DFT results

Within HSE06, Zn and Sn co-doped wurtzite GaN (16.7% and 16.7% of cation sites, respectively) (zero pressure, one Ga32Zn8Sn8N48 SQS) (remark: not checked against measurements) is found to have a lattice constant a of 3.251 Å and a lattice constant c of 5.273 Å. An In atom (with a share of the trapped electrons; neighbours O at 2.10, 2.14 and 2.21 Å; nearest metal Zn at 2.63 Å; 4.96 Å from the defect) at interstitial H (charge -1; as a hydroxyl; nearest metals Zn at 2.4 Å, In at 2.7 Å, Ga at 3.0 Å, Zn at 3.4 Å and Zn at 4.0 Å) in amorphous InGaZnO4 of low density (4.75 g/cm³) was studied in r2SCAN ΔSCF (remark: not checked against measurements; a learned potential made the glass; metals trap two of the electrons, and in HSE06 such forms are almost never as stable as charge +1; includes a lasting rearrangement of the glass; without the cell's charged background, about 0.2 eV higher per unit of positive charge), where its core-level In 3d binding-energy shift (relative to its element's mean in the defect-free film) equals -0.56 eV. Within optB88-vdW//rev-vdW-DF2, Al(CH3CH(CH2)CH3)2I adsorbed on Al-terminated θ-CuAl2(001) (remark: the same calculation in rev-vdW-DF2 missed its lab check) is found to have an adsorption energy (negative if bound) of -1.83 eV and a formation energy (against Al(s), CH4(g), HI(g) and H2(g)) of 2.06 eV. Within transition-state theory on HSE06-D3(BJ)//r2SCAN+rVV10, the ligand transfer F* + Hhfac → hfac* + HF, which hands hfac to a top Al atom (originally bonded to 5 F) on amorphous form of AlF3 (in-plane supercell area: 1.39 nm2) (remark: r2SCAN+rVV10 missed its lab check on barriers; a higher saddle may lie on the way; a lower path may exist; one site of one small amorphous model; the barrier may be largely the molecule's release from another site; the products lie above the transition state) is found to have a log10 of the rate constant of crossing the barrier in s⁻¹ (from the adsorbed state, 150 °C) of -6.6, a log10 of the rate constant of crossing the barrier in s⁻¹ (from the adsorbed state, 250 °C) of -2.7 and a log10 of the rate constant of crossing the barrier in s⁻¹ (from the adsorbed state, 350 °C) of -0.1. Within DD-PBE0 on HSE06 geometries, Tc_i in Si (charge 0, spin 1/2, about D2d symmetry, nucleus: Si with 4 Si at 2.36 Å, 6.08 Å from the atom with the most spin, mean of 8 alike) (remark: sensitive to the k-mesh; the isotropic part lacks core polarization) is found to have an isotropic ²⁹Si hyperfine coupling a of -4.68 MHz and an axial ²⁹Si hyperfine coupling b (A∥ = a + 2b) of -0.60 MHz. Within r2SCAN with HSE06 band edges, Nb on Hf's site in monoclinic HfO2 (P21/c) (remark: this method missed its lab check on levels) is found to have a zero phonon line (hole capture at charge 0) of 3.78 eV, a relaxation energy (hole capture at charge 0) of 0.78 eV, a mean phonon energy (hole capture at charge 0) of 76 meV, a lower bound on the Huang Rhys factor (hole capture at charge 0) of 10.2, a classical barrier to nonradiative capture (hole capture at charge 0) of 2.90 eV and an emission width at 300 K (hole capture at charge 0) of 0.60 eV. Within r2SCAN on r2SCAN+rVV10 geometries, a surface O atom (bonded to 3 Ti, and to Ti of the adsorbate; 0.1 Å above the adsorbate-free surface's top heavy atom) beside intact adsorbed TiCl4 on TiN(111) with a mixed O/OH termination (O:OH = 2:1) filling all sites of the next N layer (adsorbed at a surface density of 1.08 × 10¹⁴ per cm²) (remark: an idealized termination) is found to have a Bader charge of O (ground state) of -1.29 e and a Bader charge of O (with the core hole, counting its charge) of -0.83 e. Within RPBE//rev-vdW-DF2, Ru(0001) with adsorbed CHCHCO (remark: the same calculation in rev-vdW-DF2 missed its lab check) is found to have a formation energy (against CH4(g), H2O(g) and H2(g)) of 4.14 eV.